Computed values

Q: What does PET-OMat-S (machine-learned potential) give for K2Hg3Sn2S8 (C2)?
A: The ΔHf is -0.54 eV atom⁻¹.

Q: What does LAK give for a two-dimensional (2D) nanosheet of PbSe (lead monoselenide) (under an in-plane biaxial strain of +2.4%)?
A: The ionization energy is 4.78 eV.